With r2SCAN, we obtain for SrMgPd in Pnma a ρ of 4.84 g/cm3, a signed distance to the hull of all other phases (positive above) of -23 meV atom⁻¹, a cohesive energy (E<sub>coh</sub>) of 3.07 eV atom⁻¹ and a density of states at the Fermi energy of 0.40 per eV per atom.
Calculations on delafossite CuScO<sub>2</sub> in R-3m, no. 166 with r2SCAN yield a ρ of 4.59 g/cm3, a signed distance to the hull of all other phases (positive above) of 9 meV atom⁻¹ and a cohesive energy (E<sub>coh</sub>) of 5.99 eV atom⁻¹.
Calculations on CaYAgS<sub>3</sub> in R3m, no. 160 with r2SCAN yield a ρ of 3.95 g/cm3 and a cohesive energy (E<sub>coh</sub>) of 4.82 eV atom⁻¹.
Calculations on TaMoH<sub>3</sub> in P4/nmm, no. 129 with r2SCAN yield a ρ of 11.21 g/cm3, a signed distance to the hull of all other phases (positive above) of 75 meV atom⁻¹, a cohesive energy (E<sub>coh</sub>) of 4.15 eV atom⁻¹ and a density of states at the Fermi energy of 0.38 per eV per atom.
Calculations on Ag<sub>2</sub>GaBSe<sub>4</sub> in Pc, no. 7 with r2SCAN+rVV10 yield a ρ of 5.85 g/cm3, a signed distance to the hull of all other phases (positive above) of 28 meV atom⁻¹ and a cohesive energy (E<sub>coh</sub>) of 3.63 eV atom⁻¹.
Calculations on Mg3Co4Ge4 in I-43m with r2SCAN yield a ρ of 5.75 g/cm3, a cohesive energy (E<sub>coh</sub>) of 3.72 eV atom⁻¹ and a density of states at the Fermi energy of 0.433 per eV per atom.
Calculations on Ca<sub>2</sub>GaH<sub>2</sub> in I4/mmm, no. 139 with r2SCAN+rVV10 yield a ρ of 2.84 g/cm3, a signed distance to the hull of all other phases (positive above) of 99 meV atom⁻¹, a cohesive energy (E<sub>coh</sub>) of 2.97 eV atom⁻¹ and a density of states at the Fermi energy of 0.21 per eV per atom.
With r2SCAN, we obtain for Pa<sub>2</sub>NiSi<sub>3</sub> in P-6m2, no. 187 a ρ of 9.35 g/cm3, a signed distance to the hull of all other phases (positive above) of -10 meV atom⁻¹, a cohesive energy (E<sub>coh</sub>) of 5.92 eV atom⁻¹ and a density of states at the Fermi energy of 0.79 per eV per atom.
With r2SCAN, we obtain for YPd<sub>2</sub>Be<sub>2</sub> in P4/mmm, no. 123 a ρ of 7.03 g/cm3, a cohesive energy (E<sub>coh</sub>) of 4.57 eV atom⁻¹ and a density of states at the Fermi energy of 0.433 per eV per atom.
With r2SCAN, we obtain for SrCdS<sub>2</sub> in R-3m, no. 166 a ρ of 4.64 g/cm3.
With r2SCAN, we obtain for Ba<sub>2</sub>PbHfO<sub>6</sub> in Fm-3m, no. 225 a ρ of 8.31 g/cm3 and a cohesive energy (E<sub>coh</sub>) of 5.82 eV atom⁻¹.
With r2SCAN+rVV10, we obtain for SrBiI in P4/nmm, no. 129 a ρ of 6.68 g/cm3, a signed distance to the hull of all other phases (positive above) of -35 meV atom⁻¹, a cohesive energy (E<sub>coh</sub>) of 3.35 eV atom⁻¹ and a density of states at the Fermi energy of 0.17 per eV per atom.
Calculations on ordered GaSe<sub>0.75</sub>S<sub>0.25</sub> in P3m1, no. 156 with r2SCAN+D4 yield a ρ of 4.75 g/cm3 and a signed distance to the hull of all other phases (positive above) of 14 meV atom⁻¹.
With vdW-DF-cx, we obtain for SrCaCu<sub>2</sub>O<sub>4</sub> in Amm2, no. 38 a ρ of 4.99 g/cm3, a signed distance to the hull of all other phases (positive above) of 48 meV atom⁻¹ and a density of states at the Fermi energy of 0.18 per eV per atom.
Calculations on KCu<sub>2</sub>S<sub>2</sub> in Pnnm, no. 58 with r2SCAN yield a ρ of 3.18 g/cm3, a signed distance to the hull of all other phases (positive above) of 62 meV atom⁻¹, a cohesive energy (E<sub>coh</sub>) of 3.54 eV atom⁻¹ and a density of states at the Fermi energy of 0.33 per eV per atom.
Calculations on KBi<sub>2</sub>CuS<sub>4</sub> in Cm, no. 8 with r2SCAN+rVV10 yield a ρ of 5.49 g/cm3 and a cohesive energy (E<sub>coh</sub>) of 3.43 eV atom⁻¹.